Calculated properties

DFT-r2SCAN gives a regular Si–Si bond with 2 extra F near the interface of SiO2 on Si0.5Ge0.5(001) strained to the silicon lattice (at a depth of 1.6 Å in the Si0.5Ge0.5 from interface 1) (remark: one site in one model; one charge is only metastable; its depth differs with its charge; the same calculation in HSE06 missed its lab check) a thermodynamic charge transition level ε(+1/0) referenced to the Si0.5Ge0.5 valence band maximum of -1.24 eV.